Calculated properties

crystal  system  theory  remark  result
bare α-Al2O3(0001)  C atom (bonded to H, 2 C and Ru; one of 10 alike) of intact adsorbed RuCp2, coverage 0.73 per nm²  HSE06 ΔSCF on r2SCAN+rVV10 geometries  its lab check passed, but had no case like this  BE(C 1s) relative to E_vac of the surface prior to adsorption (single-line experimental calibration) 290.40 eV
Ru(0001) with one hcp-bound O atom per four top-layer Ru atoms (2×2 periodicity)  C atom (bonded to 2 H and 2 C; 1.5 Å above the adsorbate-free surface's top heavy atom) of intact adsorbed butanal, at a coverage of 0.99/nm²  r2SCAN ΔSCF on r2SCAN+rVV10 geometries  its lab check passed, but had no case like this  C 1s XPS peak position on a Fermi-referenced binding-energy scale calibrated with one measured line 284.25 eV
amorphous SiO₂ with 4.1 Si-CH₃ groups/nm²  C atom (in a molecule with no bond to the surface; bonded to 3 H and N; one of 8 alike) of intact adsorbed Sn(NMe2)4, at a coverage of 0.69/nm²  PBEsol ΔSCF on r2SCAN+rVV10 geometries  its lab check passed, but had no case like this; one small patch, and a learned potential made the glass  BE(C 1s) relative to E_vac of the surface prior to adsorption (single-line experimental calibration) 290.34 eV
clean Rh(111)  C atom (bonded to 2 H and 2 C; one of 2 alike) of intact adsorbed Ru(EtCp)2, at a coverage of 1.01/nm²  r2SCAN ΔSCF on r2SCAN+rVV10 geometries  its lab check passed, but had no case like this; partly dissociated, with a bond stretched by over 18%  C 1s XPS peak position on a Fermi-referenced binding-energy scale calibrated with one measured line 284.94 eV
am-HfO₂ with a surface OH concentration of 6.7 per nm²  C atom (bonded to O and 2 C) of intact adsorbed hexafluoroacetylacetone (enol), at a coverage of 0.84/nm²  HSE06 ΔSCF on r2SCAN+rVV10 geometries  its lab check passed, but had no case like this; one small patch, and a learned potential made the glass; at best metastable, as a reacted form is lower; a bond of the surface opens  BE(C 1s) relative to E_vac of the surface prior to adsorption (single-line experimental calibration) 292.05 eV
Ge(100)-p(2×2) (clean, buckled dimers)  C atom (bonded to 2 C and N) of intact adsorbed aniline, at a coverage of 0.78/nm²  r2SCAN ΔSCF on r2SCAN+rVV10 geometries  less sure, as electrons probably drifted into a level that the hole pulls down  BE(C 1s) relative to E_vac of the surface prior to adsorption (single-line experimental calibration) 291.14 eV
bare NiAl(110)  C atom (bonded to 2 H, N and C; one of 2 alike) of intact adsorbed SiH3(NEt2), coverage 1.08 per nm²  r2SCAN ΔSCF on r2SCAN+rVV10 geometries  its lab check passed, but had no case like this; the hole is probably overscreened in this small cell  C 1s XPS peak position on a Fermi-referenced binding-energy scale calibrated with one measured line 285.89 eV
Si(100)-p(2×2) (clean, buckled dimers)  C atom (bonded to 3 H and O) of intact adsorbed SiMe3(OMe), at a coverage of 0.85/nm²  HSE06 ΔSCF on r2SCAN+rVV10 geometries  its lab check passed, but had no case like this; at best metastable, as a reacted form is lower; less sure, as electrons probably drifted into a level that the hole pulls down  BE(C 1s) relative to E_vac of the surface prior to adsorption (single-line experimental calibration) 292.06 eV
gaseous carbonyl sulfide (COS)  C atom (bonded to O and S), free molecule  RPBE ΔSCF on r2SCAN+rVV10 geometries  -  C 1s binding energy (referenced to the vacuum level, calibrated to one measured line) 295.03 eV; C 1s binding energy shift relative to C bonded to 4 H in gas-phase CH₄ 4.19 eV
clean Ir(111)  C atom (bonded to 3 H and N; one of 8 alike) of intact adsorbed Sn(NMe2)4, at a coverage of 0.98/nm²  r2SCAN ΔSCF on r2SCAN+rVV10 geometries  its lab check passed, but had no case like this; partly dissociated, with a bond stretched by over 18%; at best metastable, as a reacted form is lower; a charge-transfer final state, so the main line may lie higher  C 1s XPS peak position on a Fermi-referenced binding-energy scale calibrated with one measured line 285.00 eV
O-covered Mo(110) (0.50 ML, threefold sites, 2×1)  C atom (in CH3; bonded to 3 H, and to 3 Mo of the surface) of reacted AlMe2(OiPr) (split into C4H10AlO (on Mo and O) and CH3 (on Mo)), at a coverage of 0.89/nm²  RPBE ΔSCF on r2SCAN+rVV10 geometries  its lab check passed, but had no case like this; other products may be lower  C 1s XPS peak position on a Fermi-referenced binding-energy scale calibrated with one measured line 283.91 eV
bare, unpassivated (001) surface of the C54 polymorph of TiSi₂  C atom (bonded to 3 F and C) of intact adsorbed CF3COOH, at a coverage of 0.64/nm²  r2SCAN ΔSCF on r2SCAN+rVV10 geometries  its lab check passed, but had no case like this; the thin slab distorts; the surface is metastable, as it has a lower form  C 1s XPS peak position on a Fermi-referenced binding-energy scale calibrated with one measured line 292.53 eV
(111)-oriented CoSi₂ with a bare surface ending in the atomic planes Si, Co, Si  C atom (bonded to O and Co; C-O 1.14 Å, C-Co 1.75 Å) of intact adsorbed Co(CO)3(NO), at a coverage of 0.91/nm²  PBEsol ΔSCF on r2SCAN+rVV10 geometries  its lab check passed, but had no case like this; at best metastable, as a reacted form is lower  C 1s XPS peak position on a Fermi-referenced binding-energy scale calibrated with one measured line 286.53 eV
amorphous Si3N4 with 4.3 NH2 and 4.3 NH per nm²  C atom (bonded to H, 2 C and Zr; one of 5 alike) of intact adsorbed ZrCp(NMe2)3, coverage 0.86 per nm²  HSE06 ΔSCF on r2SCAN+rVV10 geometries  its lab check passed, but had no case like this; one small patch, and a learned potential made the glass; the surface is metastable, as it has a lower form; partly dissociated, with a bond stretched by over 18%; a bond of the surface opens  BE(C 1s) relative to E_vac of the surface prior to adsorption (single-line experimental calibration) 289.67 eV
am-InGaZnO₄ with a surface OH concentration of 6.9 per nm²  C atom (bonded to 3 H and C; one of 2 alike) of intact adsorbed AlMe2(OiPr), at a coverage of 0.86/nm²  r2SCAN ΔSCF on r2SCAN+rVV10 geometries  its lab check passed, but had no case like this; one small patch, and a learned potential made the glass; the surface is metastable, as it has a lower form; a bond of the surface opens  BE(C 1s) relative to E_vac of the surface prior to adsorption (single-line experimental calibration) 289.42 eV
hydroxylated (1̄11) surface of monoclinic ZrO₂ with 4.5 bridging OH groups per nm²  C atom (in C6H17N2OZr; bonded to 2 H, N and C; one of 2 alike) of the adsorbed product of the step O-Zr(NEtMe)3* + H2O → O-Zr(NEtMe)2(OH)* + HNEtMe (earlier: Zr(NEtMe)4 binds at O-H and loses NEtMe as HNEtMe), at a coverage of 0.75/nm²  HSE06 ΔSCF on r2SCAN+rVV10 geometries  its lab check passed, but had no case like this; the product may have lower forms  BE(C 1s) relative to E_vac of the surface prior to adsorption (single-line experimental calibration) 290.53 eV
pristine TiN(100)  C atom (bonded to 3 H and C; one of 2 alike) of intact adsorbed tricarbonyl(2,3-dimethylbutadiene)ruthenium, at a coverage of 0.86/nm²  PBEsol ΔSCF on r2SCAN+rVV10 geometries  its lab check passed, but had no case like this; the hole is probably overscreened in this small cell; a charge-transfer final state, so the main line may lie higher  C 1s XPS peak position on a Fermi-referenced binding-energy scale calibrated with one measured line 285.76 eV
gaseous bis(cyclopentadienyl)dimethyltitanium (TiCp2Me2)  C atom (bonded to H, 2 C and Ti; one of 10 alike), free molecule  HSE06 ΔSCF on r2SCAN+rVV10 geometries  -  C 1s binding energy (referenced to the vacuum level, calibrated to one measured line) 290.11 eV; C 1s binding energy shift relative to C bonded to 4 H in gas-phase CH₄ -0.73 eV
clean W(110)  C atom (in C5H5; bonded to H and 2 C, and to W of the surface; C-C 1.47 to 1.49 Å, C-surface W 2.14 Å; one of 2 alike) of the adsorbed product of the step RuCp2 → Ru(C5H5)* + C5H5*, at a coverage of 0.88/nm²  PBEsol ΔSCF on r2SCAN+rVV10 geometries  its lab check passed, but had no case like this; the product may have lower forms  C 1s XPS peak position on a Fermi-referenced binding-energy scale calibrated with one measured line 283.79 eV
pristine RuAl(110)  C atom (bonded to 3 H and O) of intact adsorbed MeOH, at a coverage of 1.00/nm²  r2SCAN ΔSCF on r2SCAN+rVV10 geometries  its lab check passed, but had no case like this  C 1s XPS peak position on a Fermi-referenced binding-energy scale calibrated with one measured line 286.60 eV